Computed values

With r²SCAN, we obtain for Fe2IrB3 (R32) a volume of 8.9 Å³/atom.

Calculations on RuPtNi4Si6 (Pmm2) with PBEsol yield an elastic Debye temperature of 472.2 K.